Calculated properties

We ran r²SCAN+U+rVV10 on CoTlSbCl6 in #149 and found that its electron DOS effective mass is 10 m0, its CB effective density of states at 300 K is 8.4e+20 per cm³, its E(next same-spin CB) − E(lowest CB) is 0.53 eV, its ΔE from CBM to opposite-spin CBM is 0.91 eV, its m_h* is 2.4 m0 and its hole DOS mass m_dh is 1.5 m0. When rubidium europium fluoride (Rb2EuF6) in #164 is calculated with r2SCAN, the electron DOS effective mass is 5.2 m0, the CB effective density of states at 300 K is 2.9e+20 per cm³, the E(next same-spin CB) − E(lowest CB) is 0.13 eV, the ΔE from CBM to opposite-spin CBM is 3.70 eV, the m_h* is 7.2 m0 and the hole DOS mass m_dh is 7.3 m0. When rubidium potassium cobalt fluoride (Rb2KCoF6) in #12 is calculated with r²SCAN+U, the electron DOS effective mass is 25 m0, the CB effective density of states at 300 K is 3.1e+21 per cm³, the E(next same-spin CB) − E(lowest CB) is 0.18 eV, the hole DOS mass m_dh is 27 m0, the N_v at 300 K is 3.4e+21 per cm³ and the ΔE to next VB (same spin) is 0.04 eV. We ran r2SCAN on Nb4Ni5Sn5 in I-4 and found that its electron DOS effective mass is 2.1 m0, its CB effective density of states at 300 K is 7.8e+19 per cm³, its splitting between the lowest and second-lowest conduction bands is 0.07 eV, its m_h* is 2.3 m0, its hole DOS mass m_dh is 5.8 m0 and its N_v at 300 K is 3.5e+20 per cm³.